Calculated properties

Within PBEsol, AlB2-type ScZn2 is found to have a lowest zone-centre optic mode frequency (negative when imaginary) of 115.7 1/cm.

Within HSE06, MoIrGe [F-43m, cubic] is found to have a mean atomic volume of 17 Å^3/atom.

Within PET-OMat-S (machine-learned potential), BaPtSn3 [I4mm, tetragonal] (remark: without LO-TO splitting) is found to have a maximum zone-center phonon frequency (no LO-TO splitting) of 161 1/cm.

Ti2NbTa3N6 [R3] was studied in r2SCAN+SOC, where its DOS within ~0.4 eV of EF equals 0.390 states/eV per atom.

Within HISS, Zn2SnSiAs4 [I-42m] (+1.6% biaxial strain in the (001) plane) is found to have a mean atomic volume of 23 Å^3/atom.

Within r2SCAN, Sr2AlNbO6 [Fm-3m] (+1% biaxial strain in the (110) plane, other dimensions held) is found to have a total (electronic + ionic) dielectric constant of 29. Experimentally, unstrained Sr2AlNbO6 (Fm-3m) has a static permittivity of 25 (ceramic, microwave frequency).

Rh3Al [Pm-3m, cubic] (same cell size and shape as Rh3Ga) was studied in r2SCAN, where its ρ(300 K) equals 20 micro-ohm cm.

GaAlPSb [Pmm2, orthorhombic] was studied in PET-OMAD-S (machine-learned potential), where its ΔHf equals -0.2 eV atom⁻¹.

Within r2SCAN+D3(BJ), AlSe [R-3m] is found to have a mean atomic volume of 25 Å^3/atom.

Within r2SCAN, NbRuSi [P-6m2] is found to have a lowest zone-centre optic mode frequency (negative when imaginary) of 129.1 1/cm.

Within r2SCAN+D3(BJ)-ATM+SOC, MgYIr2Ga2 [P-3m1, trigonal] (ε_biax = -1% in the (0001) plane) is found to have a DOS within ~0.2 eV of EF of 0.245 states/eV per atom, a strain energy of 3.584 meV/atom and an average in-plane normal stress (+ tensile, − compressive) of -3.360 GPa.

HgZnSSe [R3m] (-0.5% biaxial strain in the (0001) plane) was studied in Stillinger-Weber (force field), where its mean atomic volume equals 24 Å^3/atom.